Calculated properties

Sr2Pb4TeSe5 in C2, #5 by DFT-PBEsol → formation enthalpy -0.99 eV atom⁻¹
Ga2AlP2As in Pmm2, #25, O_i[0], 24-atom supercell, elemental reference states by rMS-RPBEl (remark: doubtful: it includes the strain energy of another functional's geometry) → defect formation enthalpy ΔHf -0.91 eV
Ti2Ta2NbRu5 in P4/mmm, #123, Pd_Ru (13-fold site), sublattice concentration 1/20 by DFT-PBEsol → electronic density of states near the Fermi level (within about 0.4 eV) 0.630 states/eV per atom
Sc3RhAl3Si2 in P-62m, (10-10) surface, 17.1 Å film by DFT-HSE06 → E_vac − EF 3.47 eV